DFT results

Ag₃As₂K₃ [R3̄m]
functional: PBEsol+D3
formation energy: -0.29 eV per atom

Au₃In₃PdSn₃ [P3m1]
functional: HSE
remark: doubtful: it includes the strain energy of another functional's geometry
formation energy: -0.28 eV per atom

Nb6Ta3Mo2Ti [Immm]
functional: r²SCAN
formation energy: -0.03 eV per atom

Al₂BaSn₂ [I4/mmm]
functional: r²SCAN
remark: doubtful: it includes the strain energy of another functional's geometry
formation energy: -0.32 eV per atom

N₆TiY₅ [C2/m]
functional: LDA
remark: doubtful: it includes the strain energy of another functional's geometry
formation energy: -2.10 eV per atom

Co₄Ge₂HfSi₂Ta₂ [Immm]
functional: PET-OMat-S (machine-learned potential)
formation energy: -0.59 eV per atom

Ca3STe2 [P63/mmc]
functional: LDA
remark: doubtful: it includes the strain energy of another functional's geometry
formation energy: -1.81 eV per atom

Sb₂SeTe₂ [P2/m], 2D form, layer number N = 1
functional: rVV10
formation energy: -0.06 eV per atom

AlGa₇Se₅Te₃ [P3m1]
functional: MACE-MPA-0+D3(BJ) (machine-learned potential)
formation energy: -0.49 eV per atom

CoPt₃Se₆ [R3̄]
functional: PET-OMat-S (machine-learned potential)
formation energy: -0.25 eV per atom

Mg₂Pb₃Se₂Te₃ [Immm]
functional: PET-MAD-S 1.6 (machine-learned potential)
formation energy: -0.78 eV per atom

NiPt₂Y₃ [P4/mmm]
functional: r²SCAN
formation energy: -0.97 eV per atom

Ba₂MgSr [P4/mmm]
functional: r²SCAN+SOC
formation energy: -0.03 eV per atom

Br₂ClLu [C2/m]
functional: optB88-vdW
formation energy: -2.48 eV per atom

Ge₂Mg₃ [P4₃2₁2]
functional: optB86b-vdW
remark: doubtful: it includes the strain energy of another functional's geometry
formation energy: -0.16 eV per atom

Al₃La₄O₁₀ [I4/mmm]
functional: GGA-PBEsol
formation energy: -3.32 eV per atom

celestine (O₄SSr) [Pnma]
functional: GGA-PBEsol
formation energy: -2.33 eV per atom
observed: formation enthalpy = -1453.1 kJ/mol (298 K)

TiCo2Al2 [I4mm]
functional: SOGGA
remark: doubtful: it includes the strain energy of another functional's geometry
formation energy: -0.51 eV per atom

Co₂Fe₉Mo₃ [Amm2]
functional: r²SCAN
remark: doubtful
formation energy: 0.08 eV per atom

Bi₂GaSb₃Te₉ [Cm], 2D form, layer number N = 1
functional: r²SCAN+D3(BJ)
formation energy: -0.11 eV per atom

YCu2Si2 [I4/mmm]
functional: HSE
remark: doubtful: it includes the strain energy of another functional's geometry
formation energy: -0.63 eV per atom

ordered Hg₀.₅Zn₀.₅Te [I4̄2d]
functional: SevenNet-0 (machine-learned potential)
formation energy: -0.34 eV per atom

CHf₂N₄Ti₃ [I4mm]
functional: r²SCAN
formation energy: -1.81 eV per atom

Ge₃Pt₈SiZn₄ [Cm]
functional: GGA-PBEsol
formation energy: -0.47 eV per atom

ZnCP2 [I-42d]
functional: HSE
formation energy: 0.50 eV per atom

As₄Bi₃SbSc₄Y₄ [R3m]
functional: SCAN+rVV10
remark: doubtful: it includes the strain energy of another functional's geometry
formation energy: -1.31 eV per atom

Nb₂PdSeTe₅ [Cm]
functional: r²SCAN+rVV10
formation energy: -0.52 eV per atom

Al₃IrRu₂Sc₃ [P6̄2m]
functional: r²SCAN+SOC
formation energy: -0.75 eV per atom

Ge₂Se₈SiSn [C2]
functional: MACE-MPA-0 (machine-learned potential)
formation energy: -0.32 eV per atom

NiSn₃ [P6₃/m]
functional: rVV10
remark: doubtful: it includes the strain energy of another functional's geometry
formation energy: 0.00 eV per atom

Cl₃In [C2/m]
functional: LDA
remark: doubtful: it includes the strain energy of another functional's geometry
formation energy: -1.31 eV per atom
observed: formation enthalpy = -126 kcal/mol (298 K)

Au4In2Sb [R-3m]
functional: PET-MAD-S 1.6 (machine-learned potential)
formation energy: -0.08 eV per atom